First-principles data

According to RPBE ΔSCF on r²SCAN+rVV10 geometries, a Cl atom (bonded to Ti of the surface; one of 2 alike) of reacted SnCl4 (split into Cl2Sn (on Si and Ti) and 2 × Cl (on Ti)) on bare (001) surface of C54-TiSi2 (adsorbate coverage of 0.64 per nm²) (remark: its lab check passed, but had no case like this; the thin slab distorts; the surface is metastable, as it has a lower form; other products may be lower) has a Cl 2p3/2 core-level binding energy (CLBE, Fermi-level reference, aligned to one measured peak) of 198.00 eV. According to r²SCAN ΔSCF on r²SCAN+rVV10 geometries, a Cl atom (bonded to Mo) of intact adsorbed MoCl5 on adsorbate-free (111) surface of CoSi2 with Si/Co/Si as its top three atomic layers (adsorbate coverage of 0.91 per nm²) (remark: its lab check passed, but had no case like this; at best metastable, as a reacted form is lower; a charge-transfer final state, so the main line may lie higher) has a Cl 2p3/2 core-level binding energy (CLBE, Fermi-level reference, aligned to one measured peak) of 197.24 eV. At the RPBE ΔSCF on r²SCAN+rVV10 geometries level, a Cl atom (bonded to Nb; Cl-Nb 2.34 Å) of intact adsorbed NbCl5 on 0.25 ML O(fcc)/Ir(111)-(2×2) (adsorbate coverage of 0.98 per nm²) (remark: its lab check passed, but had no case like this; partly dissociated, with a bond stretched by over 18%; at best metastable, as a reacted form is lower; a bond of the surface opens) shows a Cl 2p3/2 core-level binding energy (CLBE, Fermi-level reference, aligned to one measured peak) of 197.39 eV. According to HSE06 ΔSCF on r²SCAN+rVV10 geometries, a Cl atom (in Cl2MoO2; bonded to Mo; one of 2 alike) of reacted MoO2Cl2 (inserted into a surface Ge-Ge bond) on Ge(100)-(2×1), with one H on each dimer atom (coverage 0.78 per nm²) (remark: its lab check passed, but had no case like this; other products may be lower; less sure, as electrons probably drifted into a level that the hole pulls down) has an EB(Cl 2p3/2) (adsorbate-free surface E_vac = 0, calibrated to one experimental line) of 202.84 eV.